At the r²SCAN level, Ni3GaGe3 [R-3, No. 148] shows a formation enthalpy of -0.17 eV per atom.